compound & space group & case & theory & remark & result \\
\hline
Mg3S2Te & P-3m1 & -1% uniaxial strain along [11-20] & r²SCAN & - & E_strain 0.758 meV/atom; uniaxial stress (tension positive) -1.172 GPa \\
merenskyite (PdTe2) & - & under +0.75% shear between [0001] and [1-100] & MACE-MPA-0 (machine-learned potential) & - & E_strain 0.079 meV/atom; shear stress 0.129 GPa \\
CdHgSeTe & No. 25 & +3% (010) biaxial strain, out-of-plane dimension fixed & vdW-DF2 & - & E_strain 14.80 meV/atom; average in-plane stress (tensile positive) 2.004 GPa \\
WCo3Si5 & No. 119 & biaxial ε∥ = +1.6%, (001) plane & GFN1-xTB (tight binding) & - & E_strain 4.063 meV/atom; average in-plane stress (tensile positive) 2.919 GPa \\
SrAg4Zn & No. 187 & biaxial ε∥ = +1%, (0001) plane & HSE & - & E_strain 1.320 meV/atom; average in-plane stress (tensile positive) 0.886 GPa \\
V5Ir & No. 65 & biaxial ε∥ = -1.5%, (100) plane & r²SCAN & doubtful & E_strain 6.816 meV/atom \\
Ga4AlInN6 & R3 & -1% biaxial strain in the (11-20) plane & GGA-PBEsol & - & E_strain 2.734 meV/atom; average in-plane stress (tensile positive) -3.607 GPa \\
Co3Pt4Cu5 & P3m1 & -1.5% uniaxial strain along [11-20] & PET-OMat-S (machine-learned potential) & - & E_strain 2.416 meV/atom; uniaxial stress (tension positive) -4.011 GPa \\
NiVO4 & No. 12 & [010] axis strained by +3%, remaining dimensions unchanged & MACE-MPA-0 (machine-learned potential) & - & E_strain 7.776 meV/atom; uniaxial stress (tension positive) 6.685 GPa \\
MnP-type NiGe & - & biaxial ε∥ = +2%, (001) plane & GGA-PBEsol & doubtful & E_strain 7.644 meV/atom \\
Ti4RuAu & No. 123 & uniaxial strain ∥ [001]: +3.6% & SCAN & doubtful & E_strain 8.371 meV/atom \\
Ag2In2GaSn3 & No. 21 & biaxial ε∥ = +1%, (100) plane & r²SCAN & doubtful: the k-mesh, or the interpolation on it, may be too coarse & E_strain 0.678 meV/atom; average in-plane stress (tensile positive) 0.482 GPa \\